Calculated properties

| Formula | Case | Method | Remark | Result |
|---|---|---|---|---|
| vacant O site in amorphous In–Ga–Zn oxide (In:Ga:Zn = 1:1:2) | 162-atom supercell, sample 4 | DD-PBE0 | a learned potential made the glass; not checked against measurements; corrected for the glass's own relaxation | long-range diffusion barrier relative to the most stable site, q = +2 1.25 eV |
| a-In-W-O (In:W = 5:1) containing an H_i defect | 165-atom supercell, sample 6 | HSE06 (relaxed in HSE06) | a learned potential made the glass; the activation energy is too high, to judge by measurements on In-Ga-Zn oxides | long-range diffusion barrier relative to the most stable site, q = +1 1.58 eV |